First-principles data

With r2SCAN+rVV10, we obtain for the reaction In-O + H2O → In-OH + H-O of one molecule with one In-O bond in amorphous InGaZnO4 (at one 2.09 Å bond picked as typical, with the attacked In bonded to 5 O, and the leaving O to 1 Ga, 1 Zn and 1 In at angles of 102° and 137° to the bond, at the transition state) (remark: a learned potential made the glass; other bonds change too; the attacked bond doesn't fully break) a distance of the departing oxygen atom from the attacked indium atom of 2.28 Å, an interatomic distance from the attacked In center to the O of the reacting molecule of 2.73 Å, a separation between the incoming molecule's O and the transferred H of 1.51 Å and a distance between the leaving O and the transferred H of 1.01 Å.